## ilmenite-type lithium tantalate (R-3, no. 148)
r2SCAN+U results
calculated density: 7.01 g cm⁻³
observed: LiTaO3 (3m, R3c): density 7.45 g/cm³ (single crystal)

## Bi3OsTa12O36 (Cm, no. 8)
r²SCAN results
calculated density: 8.92 g cm⁻³
ΔE vs. competing phases: 95 meV atom⁻¹
E_coh: 6.76 eV per atom

## La7Cu16InO32 (C2)
HSE results
calculated density: 6.58 g cm⁻³
ΔE vs. competing phases: 27 meV atom⁻¹

## EuCu4P3 (P4/mmm, no. 123)
r2SCAN+rVV10 results
calculated density: 7.04 g cm⁻³
ΔE vs. competing phases: -10 meV atom⁻¹
E_coh: 4.24 eV per atom
N(EF): 0.30 per eV per atom

## Mg7Pd2Ga2 (C2/m, no. 12)
r²SCAN results
calculated density: 4.29 g cm⁻³
ΔE vs. competing phases: 5 meV atom⁻¹
E_coh: 2.73 eV per atom
N(EF): 0.29 per eV per atom

## Sc3Mn4Ge4 (Immm, no. 71)
r²SCAN results
calculated density: 5.69 g cm⁻³
ΔE vs. competing phases: 5 meV atom⁻¹
E_coh: 4.27 eV per atom
N(EF): 0.71 per eV per atom

## CuGa2SbTe2 (I-4m2, no. 119)
r²SCAN results
calculated density: 5.76 g cm⁻³
ΔE vs. competing phases: 10 meV atom⁻¹
E_coh: 3.07 eV per atom

## (C5H9N4)(CH3O3S)·H2O (P-1)
r2SCAN+rVV10 results
calculated density: 1.47 g cm⁻³
ΔE vs. competing phases: 110 meV atom⁻¹
E_coh: 4.36 eV per atom

## BaZnBe2O4 (P-62c, no. 190)
r²SCAN results
calculated density: 4.90 g cm⁻³
ΔE vs. competing phases: 41 meV atom⁻¹
E_coh: 5.39 eV per atom

## Tl2Pt5S6 (P21/c, no. 14)
r²SCAN results
calculated density: 9.58 g cm⁻³
ΔE vs. competing phases: -25 meV atom⁻¹
E_coh: 4.41 eV per atom

## Ta5Mo2 (I4/mmm, no. 139)
r²SCAN results
calculated density: 15.08 g cm⁻³
ΔE vs. competing phases: 15 meV atom⁻¹
E_coh: 7.42 eV per atom
N(EF): 1.05 per eV per atom

## LaAg (Pnma, no. 62)
r²SCAN results
calculated density: 7.15 g cm⁻³
ΔE vs. competing phases: -28 meV atom⁻¹
E_coh: 3.67 eV per atom
N(EF): 0.62 per eV per atom

## CrMnB2 (Amm2, no. 38)
r²SCAN results
calculated density: 6.37 g cm⁻³
ΔE vs. competing phases: 11 meV atom⁻¹
E_coh: 5.21 eV per atom
N(EF): 0.30 per eV per atom

## Bi4Sb2S9 (P21/m, no. 11)
r2SCAN+rVV10 results
calculated density: 6.06 g cm⁻³
ΔE vs. competing phases: 8 meV atom⁻¹
E_coh: 3.30 eV per atom

## FeNiSi (Pnma, no. 62)
r²SCAN results
calculated density: 6.93 g cm⁻³
ΔE vs. competing phases: 32 meV atom⁻¹
E_coh: 5.02 eV per atom
N(EF): 0.33 per eV per atom

## LiCdBi (Pnma, no. 62), ISPIN = 1
r2SCAN+rVV10 results
calculated density: 7.22 g cm⁻³
E_coh: 2.10 eV per atom
N(EF): 0.037 per eV per atom